| Formula | Symmetry | System | Theory | Remark | Result |
|---|---|---|---|---|---|
| second transition state in the aqueous cleavage of the Si-O bond of Si(CH2CH2CF3)(OH)2-OSiH3 (a cluster model of a low-k film or a silane's monolayer) by acid hydrolysis with H3O⁺ | - | 3 further explicit waters, etchant at 1 mol/L, associative path; at this point: Si-O breaks and H transfer | ωB97M-V/SMD//B3LYP-D4 | - | Wiberg bond order between the central Si and the leaving O 0.30; partial charge on the central Si from IAO population analysis 1.80 e; q_IAO(leaving O) -0.85 e |
| zirconium silicide (ZrSi2) | Cmcm, orthorhombic | silicon-site nickel (Ni_Si), most stable of the symmetry-inequivalent sites | r2SCAN | - | q_Bader(Ni) -1.05 e; μ(Ni) 0 μ_B; defect relaxation volume -1.1 Å³; minimum Ni-Si distance 2.21 angstrom; minimum Ni-Zr distance 2.75 angstrom |
| gas-phase dissociative electron attachment e⁻ + Hf(OMe)3(OSiMe3) → Hf(OMe)2(OSiMe3) + OCH3⁻ | - | - | r2SCAN-D4//ωB97X-D3(BJ) | not checked against measurements | thermochemical threshold at 0 K 3.51 eV |
| amorphous In-Ga-Zn-O (In:Ga:Zn = 5:1:3) | - | In atom (bonded to 5 O; 3.75 Å from the defect) at interstitial H (charge -1; as H on metal; nearest metals Zn at 1.7 Å, In at 1.9 Å, Zn at 2.6 Å, In at 3.2 Å and In at 3.3 Å) | r2SCAN | not checked against measurements; a learned potential made the glass; usually not the lowest form at this charge; includes a lasting rearrangement of the glass; without the cell's charged background, about 0.2 eV higher per unit of positive charge; with the core hole its sign may differ | initial-state chemical shift of the In 1s binding energy from its mean in the defect-free film 0.11 eV; defect-induced initial-state shift in the In 1s binding energy of the same atom 0.05 eV |
| amorphous In-Ga-Zn-O (In:Ga:Zn = 3:2:1) | - | O atom (bonded to 3 In and 1 Ga; 3.01 Å from the defect) at interstitial H (charge +1; as a hydroxyl; nearest metals In at 2.6 Å, In at 2.6 Å, Ga at 2.6 Å, Ga at 2.7 Å and In at 3.0 Å) | LAK on r2SCAN geometries | such values missed their lab check; a learned potential made the glass | ¹⁷O QCC (C_Q) 2.95 MHz |
| ZrSiO4 | I41/amd | N on O's site next to Y on Zr's site, charge 0, spin 1, about Cs symmetry, nucleus: O with 1 Si at 1.62 Å, 1 Zr at 2.20 Å and 1 Y at 2.27 Å, 2.7 Å from the atom with the most spin | r2SCAN on HSE06 geometries | in a test radical the isotropic part was over 25% off the all-electron value | isotropic hyperfine interaction with the oxygen-17 nucleus -4.85 MHz; uniaxial hyperfine constant b of the oxygen-17 nucleus (A∥ = a + 2b) -1.70 MHz |
| monoclinic P21/c Hf0.25Zr0.75O2 with 3.12% cation-site Mg doping and 1.56% of O sites vacant for charge compensation | - | cell and ions relaxed to zero stress, single Zr24Hf7MgO63 SQS cell | r2SCAN+rVV10 | - | εr^S (static, mean) 18.8; smallest principal static relative permittivity, strain-clamped 15.6; intermediate principal static dielectric constant (strain-clamped) 19.7; greatest principal value of the static relative permittivity tensor at zero strain change 21.2 |
| P diffusion along the Σ11 (113)[1-10] symmetric tilt grain boundary in fcc Ir | - | - | RPBE | the same calculation in r2SCAN missed its lab check | Em of the substitutional P–Ir vacancy pair along [1-10] 1.67 eV; Em of the substitutional P–Ir vacancy pair along [33-2] 2.01 eV; P interstitial(cy) migration barrier along [1-10] 2.13 eV; P interstitial(cy) migration barrier along [33-2] 2.76 eV |
| gas-phase insertion Pt(MeCp)(CH3)3 + SiF2 → Pt(SiF2CH3)(MeCp)(CH3)2 | - | - | PBE0-D3(BJ)//ωB97X-D3(BJ) | the same calculation in ωB97M-V missed its lab check on transition metals' reaction enthalpies | enthalpy change of the reaction at 298 K -297.8 kJ mol⁻¹ |
| ruthenium silicide (RuSi) | Pm-3m, cubic | freestanding 1.44-nm-thick (110)-oriented thin film, 7-layer slab at 300 K, current in the [001] direction, from site projections within atomic spheres | r2SCAN | - | proportion of the total ballistic conductance G_bal on the Ru and Si atoms of plane 1 from the top 24.4 %; proportion of the total ballistic conductance G_bal on the Ru and Si atoms of plane 2 from the top 10.7 %; proportion of the total ballistic conductance G_bal on the Ru and Si atoms of plane 3 from the top 10.3 %; proportion of the total ballistic conductance G_bal on the Ru and Si atoms of plane 4 from the top 9.2 % |
| amorphous In-Ga-Zn-O (In:Ga:Zn = 2:3:1) | - | O atom (bonded to 2 In and 1 Ga; 3.96 Å from the defect) at an O vacancy holding one H (charge +1; as H on metal; the missing O was bonded to 2 In and 2 Ga; nearest metals Ga at 1.9 Å, Ga at 2.4 Å, In at 2.4 Å, In at 2.8 Å and In at 3.4 Å) | r2SCAN | such values missed their lab check; a learned potential made the glass | ¹⁷O QCC (C_Q) 3.89 MHz; η (EFG) 0.65 |
| amorphous Ga-Zn-O with Ga:Zn = 5:1 | - | O atom (bonded to 2 Ga and 1 Zn at 1.82 to 1.98 Å), no defects, quench #3 | HSE06 on r2SCAN geometries | such values missed their lab check; a learned potential made the glass | ¹⁷O QCC (C_Q) 6.26 MHz |
| HfSi2 | Cmcm | C49 structure, axes c < a < b, in tension along [001], other stresses relaxed | r2SCAN | past the first instability in r2SCAN | strain perpendicular to both the pulling direction and [100] at 26.2% axial extension -4.7 % |
| dissociation of adsorbed SiH3CH3 into adsorbed CH3 and SiH3 on the Ni/Si-terminated NiSi(111) surface bearing 1.7 CH2CHCH2 per nm² | - | 1.16 nm² of surface per periodic cell | RPBE//rev-vdW-DF2 | - | activation barrier for the back reaction starting from separately adsorbed products 2.37 eV; transition-state energy relative to the gas-phase reactant 1.52 eV |
| bond scission in Mo(NH3)P(PF3)* to give MoP(PF3)* and NH3* on a β-Mo2N(001) slab terminated by Mo and N atoms | - | - | harmonic transition-state theory on r2SCAN+rVV10//rev-vdW-DF2 | the same calculation in rev-vdW-DF2 missed its lab check on barriers; the program warned about an electronic state | base-10 logarithm of the per-site reverse rate constant in s⁻¹ at 300 °C and unit coverages 8.1 |
| SiO2 | P41212, tetragonal | α-cristobalite, shear on (011) along [100], other stresses relaxed | RPBE | - | true shear stress at a shear strain of 1.4% 0.49 GPa; true shear stress at a shear strain of 3.5% 1.23 GPa; true shear stress at a shear strain of 7% 2.44 GPa; true shear stress at a shear strain of 10.5% 3.62 GPa; true shear stress at a shear strain of 14% 4.77 GPa; true shear stress at a shear strain of 17.5% 5.90 GPa |